First-principles data

r2SCAN meta-GGA gives lithium rubidium molybdate (RbLiMoO4) (#161) a volume of 18.8 Å³/atom.